Calculated properties

* GaBPSb (P3m1, no. 156), -4.5% axial strain in the [0001] direction: MACE-MPA-0 (machine-learned potential) energy relative to the unstrained cell 17.73 meV/atom, uniaxial stress, positive in tension -6.292 GPa
* alpha-GeTe, +2% (11$\bar{2}$0) biaxial strain: CHGNet 0.3.0 (machine-learned potential) (remark: doubtful) energy relative to the unstrained cell 1.286 meV/atom, mean in-plane stress, positive in tension 0.398 GPa
* alpha-Ca, +2% biaxial strain parallel to (111), zero out-of-plane strain: PET-OMat-S (machine-learned potential) energy relative to the unstrained cell 4.350 meV/atom, mean in-plane stress, positive in tension 0.790 GPa
* CaC2 (I4/mmm), +2.4% biaxial strain in the (100) plane, other dimensions held: r2SCAN meta-GGA energy relative to the unstrained cell 9.692 meV/atom, mean in-plane stress, positive in tension 3.945 GPa
* ordered ZnS$_{0.5}$Te$_{0.5}$ (P$\bar{4}$m2, no. 115), -1.5% (001) biaxial strain: Stillinger-Weber (force field) energy relative to the unstrained cell 4.705 meV/atom, mean in-plane stress, positive in tension -2.096 GPa
* Mg3Sb2 (P-3m1), +2% uniaxial strain along [11-20]: rSCAN energy relative to the unstrained cell 1.565 meV/atom, uniaxial stress, positive in tension 0.946 GPa
* ordered Ge$_{0.5}$Si$_{0.5}$C (P$\bar{6}$m2, no. 187), under +1.5% shear between [11$\bar{2}$0] and [0001]: PBE+D3 energy relative to the unstrained cell 0.056 meV/atom, shear stress 0.077 GPa
* face-centered cubic Pd, -3% biaxial strain parallel to (001), zero out-of-plane strain: MEAM (force field) energy relative to the unstrained cell 38.21 meV/atom, mean in-plane stress, positive in tension -15.17 GPa
* ScAuGe (P63mc), -1.5% biaxial strain in the (0001) plane: AM05 energy relative to the unstrained cell 7.340 meV/atom, mean in-plane stress, positive in tension -4.356 GPa
* vacancy-ordered double perovskite Cs2SnCl6 (Fm-3m), -1% biaxial strain in the (001) plane: DFT (PBEsol) energy relative to the unstrained cell 0.510 meV/atom, mean in-plane stress, positive in tension -0.197 GPa
* zinc-blende AlP (F-43m), +1% biaxial strain in the (001) plane, other dimensions held: PET-OMat-S (machine-learned potential) energy relative to the unstrained cell 2.367 meV/atom, mean in-plane stress, positive in tension 1.784 GPa
* AlB2-type ZrB$_2$, -0.8% axial strain in the [11$\bar{2}$0] direction: PET-MAD-S 1.6 (machine-learned potential) energy relative to the unstrained cell 0.786 meV/atom, uniaxial stress, positive in tension -3.129 GPa
* Ca3NSb (Pm-3m), -1% biaxial strain in the (111) plane: PET-OMAD-S (machine-learned potential) energy relative to the unstrained cell 2.073 meV/atom, mean in-plane stress, positive in tension -1.514 GPa
* ordered AlP$_{0.5}$As$_{0.5}$ (P3m1, no. 156), -1.2% (11$\bar{2}$0) biaxial strain: GFN1-xTB (tight binding) energy relative to the unstrained cell 2.471 meV/atom, mean in-plane stress, positive in tension -1.532 GPa
* ordered Sc$_{0.5}$Al$_{0.5}$N (P4/nmm, no. 129), +1.6% (001) biaxial strain: r2SCAN meta-GGA energy relative to the unstrained cell 6.015 meV/atom, mean in-plane stress, positive in tension 6.070 GPa
* carobbiite (KF), +1% (001) biaxial strain: DFT (PBEsol) energy relative to the unstrained cell 0.521 meV/atom, mean in-plane stress, positive in tension 0.747 GPa
* zincblende AlAs, -0.8% axial strain in the [001] direction: PET-OMAD-S (machine-learned potential) energy relative to the unstrained cell 0.275 meV/atom, uniaxial stress, positive in tension -0.492 GPa
* rocksalt LiI, +2% axial strain in the [001] direction: DFT (PBEsol) energy relative to the unstrained cell 1.038 meV/atom, uniaxial stress, positive in tension 0.676 GPa
* PtHfSi (F$\bar{4}$3m, no. 216), -0.75% (111) biaxial strain: rSCAN energy relative to the unstrained cell 2.142 meV/atom, mean in-plane stress, positive in tension -2.454 GPa
* antifluorite Na$_2$Se (Fm$\bar{3}$m, no. 225), +3% axial strain in the [001] direction: rSCAN energy relative to the unstrained cell 2.901 meV/atom, uniaxial stress, positive in tension 1.306 GPa
* ordered Ga$_{0.5}$Al$_{0.5}$N (R$\bar{3}$m, no. 166), +2% (11$\bar{2}$0) biaxial strain: PET-OMat-S (machine-learned potential) energy relative to the unstrained cell 11.80 meV/atom, mean in-plane stress, positive in tension 10.23 GPa
* zinc-blende ZnSe (F-43m), -0.8% biaxial strain in the (001) plane: Stillinger-Weber (force field) energy relative to the unstrained cell 0.826 meV/atom, mean in-plane stress, positive in tension -0.726 GPa
* tetragonal TiPbO$_3$, -2.4% (001) biaxial strain: DFT-LDA energy relative to the unstrained cell 6.993 meV/atom, mean in-plane stress, positive in tension -3.289 GPa
* rocksalt BaTe, +1.5% [001] uniaxial strain, lateral dimensions fixed: r2SCAN meta-GGA energy relative to the unstrained cell 1.809 meV/atom, uniaxial stress, positive in tension 1.000 GPa